Calculated properties

An O atom (neighbours Ga at 1.82 Å (which has 4 O), Zn at 1.91 Å (4 O), Ga at 1.92 Å (5 O)) in amorphous Ga-Zn mixed oxide with a molar Ga-to-Zn ratio of 5:1 (defect-free, quenched sample 4, 1 eV broadening, energy scale calibrated to ZnO's measured peak) was studied in r²SCAN with half a core hole (remark: not checked against measurements; a learned potential made the glass), where its O K-edge absorption cross section at the 1st of 5 peaks equals 0.99 Mb, its O K-edge XAS peak cross-section (peak 2 of 5) equals 1.05 Mb, its O K-edge XANES peak cross-section (peak 3 of 5) equals 0.96 Mb, its absolute height of the 4th of 5 oxygen K-edge XAS peaks equals 0.89 Mb and its absolute height of the 5th of 5 oxygen K-edge XAS peaks equals 0.55 Mb.